Computed values

With r2SCAN on PBEsol geometries, we obtain for Rh65Al35 (amorphous) (prepared by the melt-quenching technique) (remark: a learned potential made the glass) a DOS at the Fermi level of 0.77 states/(eV atom). Calculations on randomly distributed C interstitials in Cu in Fm-3m (c = 2.9/100 per lattice site) with r2SCAN on PBEsol geometries yield a N(EF) of 0.30 states/(eV atom). Calculations on randomly distributed substitutional Ni on Si sites in Ni2Si in Pnma (3.1 defects per 100 lattice sites, i.e. 9% of the Si sublattice) with r2SCAN on PBEsol geometries yield a N(EF) of 0.42 states/(eV atom). With r2SCAN on PBEsol geometries, we obtain for randomly distributed C interstitials in Al3Sc in Pm-3m (c = 5.8/100 per lattice site) a N(EF) of 0.32 states/(eV atom).